HfVRu$_2$ (Fm$\bar{3}$m); r2SCAN meta-GGA; plasma energy 3.40 eV; RMS Fermi velocity 4.00 ×10⁵ m/s; electrical resistivity times electron MFP 19.5 ×10⁻¹⁶ Ω m²
SrIn5 (P6/mmm); r2SCAN meta-GGA; plasma energy 5.70 eV; RMS Fermi velocity 8.79 ×10⁵ m/s; electrical resistivity times electron MFP 14.5 ×10⁻¹⁶ Ω m²; plasma frequency along the direction where it is lowest 4.28 eV; maximum plasma energy ħω_p 6.29 eV; ρλ product along the best axis 12.6 ×10⁻¹⁶ Ω m²
Fe$_9$ZnSi$_2$ (I4/mmm); r2SCAN meta-GGA; plasma energy 5.28 eV; RMS Fermi velocity 4.54 ×10⁵ m/s; electrical resistivity times electron MFP 10.2 ×10⁻¹⁶ Ω m²; plasma frequency along the direction where it is lowest 5.24 eV; maximum plasma energy ħω_p 5.36 eV; ρλ product along the best axis 9.80 ×10⁻¹⁶ Ω m²
Al$_{12}$Si (Im$\bar{3}$); r2SCAN meta-GGA; plasma energy 7.82 eV; RMS Fermi velocity 10.3 ×10⁵ m/s; electrical resistivity times electron MFP 8.86 ×10⁻¹⁶ Ω m²
Ba$_6$Pt$_3$Au (P2$_1$/m); r2SCAN meta-GGA; plasma energy 1.63 eV; RMS Fermi velocity 2.48 ×10⁵ m/s; electrical resistivity times electron MFP 49.6 ×10⁻¹⁶ Ω m²; plasma frequency along the direction where it is lowest 1.38 eV; maximum plasma energy ħω_p 1.85 eV; ρλ product along the best axis 40.8 ×10⁻¹⁶ Ω m²
La$_2$Pd$_3$ZnP$_4$ (P$\bar{4}$m2); r2SCAN meta-GGA; plasma energy 3.01 eV; RMS Fermi velocity 4.13 ×10⁵ m/s; electrical resistivity times electron MFP 24.3 ×10⁻¹⁶ Ω m²; plasma frequency along the direction where it is lowest 2.33 eV; maximum plasma energy ħω_p 3.30 eV; ρλ product along the best axis 21.1 ×10⁻¹⁶ Ω m²
C14 ScRu$_2$; r2SCAN meta-GGA; plasma energy 4.01 eV; RMS Fermi velocity 3.15 ×10⁵ m/s; electrical resistivity times electron MFP 10.3 ×10⁻¹⁶ Ω m²; plasma frequency along the direction where it is lowest 3.51 eV; maximum plasma energy ħω_p 4.85 eV; ρλ product along the best axis 6.59 ×10⁻¹⁶ Ω m²
Hf$_6$PdSb$_2$ (P$\bar{6}$2m); r2SCAN meta-GGA; plasma energy 3.41 eV; RMS Fermi velocity 4.26 ×10⁵ m/s; electrical resistivity times electron MFP 18.5 ×10⁻¹⁶ Ω m²; plasma frequency along the direction where it is lowest 1.48 eV; maximum plasma energy ħω_p 5.51 eV; ρλ product along the best axis 7.15 ×10⁻¹⁶ Ω m²
Y$_8$BTe$_4$Se$_3$ (R$\bar{3}$m); r2SCAN+rVV10; plasma energy 2.40 eV; RMS Fermi velocity 3.98 ×10⁵ m/s; electrical resistivity times electron MFP 37.4 ×10⁻¹⁶ Ω m²; plasma frequency along the direction where it is lowest 1.90 eV; maximum plasma energy ħω_p 2.61 eV; ρλ product along the best axis 32.0 ×10⁻¹⁶ Ω m²
Lu$_2$CoAl$_3$ (P6$_3$/mmc); r2SCAN meta-GGA; plasma energy 2.40 eV; RMS Fermi velocity 3.07 ×10⁵ m/s; electrical resistivity times electron MFP 28.3 ×10⁻¹⁶ Ω m²; plasma frequency along the direction where it is lowest 2.36 eV; maximum plasma energy ħω_p 2.43 eV; ρλ product along the best axis 27.7 ×10⁻¹⁶ Ω m²
Sr$_6$PdP (C2/m); r2SCAN+rVV10; plasma energy 1.67 eV; RMS Fermi velocity 2.76 ×10⁵ m/s; electrical resistivity times electron MFP 52.5 ×10⁻¹⁶ Ω m²; plasma frequency along the direction where it is lowest 1.38 eV; maximum plasma energy ħω_p 1.99 eV; ρλ product along the best axis 40.1 ×10⁻¹⁶ Ω m²
Ba2Pd4Ga3Sn (P-4m2); r2SCAN meta-GGA; plasma energy 4.25 eV; RMS Fermi velocity 5.43 ×10⁵ m/s; electrical resistivity times electron MFP 15.7 ×10⁻¹⁶ Ω m²; plasma frequency along the direction where it is lowest 2.69 eV; maximum plasma energy ħω_p 4.85 eV; ρλ product along the best axis 12.0 ×10⁻¹⁶ Ω m²